Simulation summary

Task: estimate the LDA result for YSc₅Se₃S₃ in No. 8 (remark: doubtful: it includes the strain energy of another functional's geometry).
Answer: excess enthalpy over a mechanical mixture of R3m Sc₂SeS and R3m Y₂SeS 19.60 meV per atom